{"compound": "hexagonal lithium potassium sulphate", "system": "N_O (2-fold site), 1 of 24 replaced", "method": "r2SCAN+rVV10", "calculated widest band gap in the vicinity of the Fermi level [eV]": 4.539, "calculated occupied-unoccupied gap [eV]": 0.000}
{"compound": "Li2MnF5", "space_group": "C2/c", "system": "V_F^× (next to 2 Li and 1 Mn), relative to the pure elements, supercell of 32 atoms", "method": "r2SCAN", "E_f [eV]": 4.15}
{"compound": "Bi4Se3SCl4", "space_group": "Pm", "method": "rev-vdW-DF2", "hole effective mass mh* harmonically averaged over directions [m₀]": 2.437}
{"compound": "SnSi5C2Ge4", "space_group": "P3m1", "method": "GFN1-xTB (tight binding)", "D(E) averaged from about 0.4 eV below to about 0.4 eV above EF [states/eV per atom]": 0.109}
{"compound": "C15 TaCo2", "space_group": "Fd-3m", "system": "La substituting for Ta, 1 in 8", "method": "r2SCAN", "D(E) averaged from about 0.4 eV below to about 0.4 eV above EF [states/eV per atom]": 1.008, "spin polarisation in the vicinity of the Fermi level [%]": -3.99, "net spin magnetization integrated over the cell [Bohr magnetons]": 22.88, "maximum spin magnetic moment on a single atom [Bohr magnetons]": 1.535}
{"compound": "pentatantalum trisilicide", "space_group": "Fmmm", "system": "Au_Si (10-fold site), 1 of 12 replaced", "method": "PET-OMat-S (machine-learned potential)", "ΔE_sub [eV]": 1.22}
{"compound": "AgAl", "space_group": "P-3", "system": "Ag_Al^×, 36-atom simulation cell", "method": "PBEsol", "D(E) averaged from about 0.4 eV below to about 0.4 eV above EF [states/eV per atom]": 0.251}
{"compound": "Ru5Co", "space_group": "R32", "method": "r2SCAN", "D(E) averaged from about 0.4 eV below to about 0.4 eV above EF [states/eV per atom]": 0.940}